Computed values

Within rev-vdW-DF2, Cu<sub>4</sub>InSc [F-43m] (remark: doubtful: it includes the strain energy of another functional's geometry) is found to have a formation energy of -0.3 eV per atom. Within DFT-PBEsol, B<sub>4</sub>HfMo [Immm] is found to have a formation energy of -0.7 eV per atom. AgScTi [P4/nmm] was studied in BEEF-vdW, where its formation energy equals -0.1 eV per atom. Within r2SCAN+SOC, NaInS [Cmcm] (remark: doubtful: it includes the strain energy of another functional's geometry) is found to have a formation energy of -0.9 eV per atom. Within PET-OMat-S (machine-learned potential), Cd<sub>4</sub>SSe<sub>2</sub>Te [R3m] is found to have a formation energy of -0.6 eV per atom. Within SevenNet-l3i5 (machine-learned potential), AuNi<sub>5</sub>Sn<sub>2</sub> [I4/mmm] is found to have a formation energy of -0.1 eV per atom. Within HSE06+D3(BJ), PtS<sub>4</sub>Se<sub>2</sub>Sn<sub>3</sub>Te<sub>2</sub> [P1] is found to have a formation energy of -0.5 eV per atom. F<sub>6</sub>InNa<sub>2</sub>Tl [R3] was studied in DFT-PBEsol, where its formation energy equals -2.5 eV per atom. Ag<sub>4</sub>GeO<sub>6</sub>Si [Cm] was studied in MACE-MPA-0 (machine-learned potential), where its formation energy equals -1.2 eV per atom. Within DFT-HSE06, AsFr<sub>4</sub>PZn [R3m] is found to have a formation energy of -0.4 eV per atom. PtSiV<sub>6</sub> [Pm-3] was studied in MS-B86bl, where its formation energy equals -0.5 eV per atom. Within PBEsol+D3, AlCa<sub>2</sub>Ga<sub>3</sub>Te<sub>8</sub> [Pm] (remark: doubtful: it includes the strain energy of another functional's geometry) is found to have a formation energy of -0.7 eV per atom.